Formula, Symmetry, Method, Result
Sr6NiPd, P-31c, DFT (r2SCAN), abs(CQ) for Ni 0.175 MHz; maximum nickel nuclear quadrupole resonance (NQR) frequency 0.087 MHz; principal EFG component Vzz at the Pd site 0.74 ×10²¹ V/m²; asymmetry parameter η of the Pd EFG tensor 0.00; abs(CQ) for Pd 11.9 MHz; maximum palladium nuclear quadrupole resonance (NQR) frequency 3.56 MHz
Ba7Bi(BO3)6, R-3, DFT (r2SCAN), NN B–O separation 1.37 angstrom; NN Bi–O separation 2.28 angstrom; NN Ba–O separation 2.66 angstrom
hexagonal antiperovskite Ba3BiN, -, HSE06+SOC, thermopower of the undoped material at 600 K assuming DOS-proportional scattering 518 uV/K; thermopower of the undoped material at 900 K assuming DOS-proportional scattering 394 uV/K
HfIrGe, P-62m, DFT (r2SCAN), asymmetry parameter η of the Hf EFG tensor 0.62; asymmetry parameter η of the Ge EFG tensor 0.12